| crystal | symmetry | case | functional | density of states within about 0.2 eV of the Fermi energy [states/eV per atom] |
|---|---|---|---|---|
| ScPd5Ag2 | - | (100) film, about 8 Å thick ({110} on the underlying tetragonal axes), with Au for the outermost Ag | DFT (r2SCAN) | 0.484 |
| V3W2Mo3 | Immm, no. 71 | (100) face, 4.6 Å thick layer | AM05 | 1.255 |